Simulation summary

| Formula | Symmetry | Method | Remark | Mixing enthalpy with respect to I4/mmm Mg2Sc2Ni and I4/mmm In2Sc2Ni [meV per atom] |
|---|---|---|---|---|
| NiSc2InMg | Cmcm | DFT-r2SCAN | doubtful: the cell and its end members may not have kept one structure | -85.64 |